First-principles data

Compound & Space group & Case & Functional & Remark & Result \\
\hline
rhombohedral TiNb3CN3 & R3m & biaxially strained by -4.5% in the (10-10) plane, cell otherwise fixed & r2SCAN meta-GGA & - & mean nearest-neighbour (NN) spacing 2.090 Å; shortest Ti nearest-neighbour distance 2.024 Å; distance from Ti to its farthest first-shell neighbor 2.175 Å \\
rhombohedral caesium iodate & R3m & (0001)-plane biaxial strain: -2.4% & r2SCAN meta-GGA & doubtful: two programs disagree under PBEsol & mean nearest-neighbour (NN) spacing 2.090 Å; shortest O nearest-neighbour distance 1.813 Å; distance from O to its farthest first-shell neighbor 1.813 Å \\
trigonal VMo2TaSe8 & P3m1 & uniaxially strained by +1.5% along [11-20], zero transverse strain & r2SCAN+rVV10 & - & mean nearest-neighbour (NN) spacing 2.540 Å; shortest Mo nearest-neighbour distance 2.539 Å; distance from Mo to its farthest first-shell neighbor 2.551 Å \\
orthorhombic Sc2GeSe & Cmcm & constrained to the Sc2SiSe lattice & r2SCAN meta-GGA & - & mean nearest-neighbour (NN) spacing 2.692 Å; mean distance d_avg of the 9 nearest atoms from the Ge site 2.777 Å \\
tetragonal Mn2FeAl3 & P4/mmm & biaxially strained by +2% in the (001) plane, cell otherwise fixed & DFT (PBEsol) & - & mean nearest-neighbour (NN) spacing 2.518 Å; shortest Al nearest-neighbour distance 2.464 Å; distance from Al to its farthest first-shell neighbor 3.146 Å \\
orthorhombic gallium orthovanadate & Cmmm & constrained to the GaTaO4 lattice & HSE06 hybrid DFT & - & mean nearest-neighbour (NN) spacing 1.928 Å; mean distance d_avg of the 6 nearest atoms from the V site 1.918 Å \\
brannerite-type zinc metavanadate & C2/m & biaxially strained by +3% in the (010) plane, cell otherwise fixed & r2SCAN meta-GGA & - & mean nearest-neighbour (NN) spacing 1.753 Å; shortest O nearest-neighbour distance 1.674 Å; distance from O to its farthest first-shell neighbor 1.855 Å \\
monoclinic Ga2Al4P3As3 & Pm & biaxially strained by -1.5% in the (001) plane, cell otherwise fixed & r2SCAN meta-GGA & - & mean nearest-neighbour (NN) spacing 2.366 Å; shortest Al nearest-neighbour distance 2.345 Å; distance from Al to its farthest first-shell neighbor 2.439 Å \\
cubic dimagnesium iron hexahydride & Fm-3m & [110]–[001] shear strain: +6.75% & r2SCAN meta-GGA & - & mean nearest-neighbour (NN) spacing 1.687 Å; shortest Mg nearest-neighbour distance 2.182 Å; distance from Mg to its farthest first-shell neighbor 2.316 Å \\
orthorhombic HfV2N & Cmc21 & constrained to the HfTi2N lattice & r2SCAN meta-GGA & - & mean nearest-neighbour (NN) spacing 2.068 Å; mean first-shell distance ⟨R⟩ for the V site 2.056 Å \\
orthorhombic Y2GaInN4 & Cmmm & constrained to the Y2ScInN4 lattice & HSE06 hybrid DFT & - & mean nearest-neighbour (NN) spacing 2.237 Å; mean distance d_avg of the 6 nearest atoms from the Ga site 2.309 Å \\
tetragonal Ba2Nb5O9 & P4/mmm & biaxially strained by +3% in the (001) plane, cell otherwise fixed & r2SCAN meta-GGA & - & mean nearest-neighbour (NN) spacing 2.194 Å; shortest Ba nearest-neighbour distance 2.901 Å; distance from Ba to its farthest first-shell neighbor 3.046 Å \\
trigonal Hg3Zn5S5Se3 & P3m1 & biaxially strained by +1% in the (0001) plane, cell otherwise fixed & r2SCAN meta-GGA & - & mean nearest-neighbour (NN) spacing 2.430 Å; shortest Zn nearest-neighbour distance 2.330 Å; distance from Zn to its farthest first-shell neighbor 2.475 Å \\
hexagonal vanadium(II) oxide & P-62m & constrained to the TiO lattice & r2SCAN meta-GGA & doubtful & mean nearest-neighbour (NN) spacing 2.004 Å; mean first-shell distance ⟨R⟩ for the V site 2.070 Å \\
rutile SnO2 & P42/mnm & on the lattice of ZrO2 & DFT (PBEsol) & - & mean nearest-neighbour (NN) spacing 2.093 Å; mean distance d_avg of the 6 nearest atoms from the Sn site 2.098 Å \\
orthorhombic caesium lead iodide & Cmcm & biaxially strained by +1.6% in the (001) plane, cell otherwise fixed & r2SCAN meta-GGA & - & mean nearest-neighbour (NN) spacing 3.394 Å; shortest Cs nearest-neighbour distance 3.910 Å; distance from Cs to its farthest first-shell neighbor 4.082 Å \\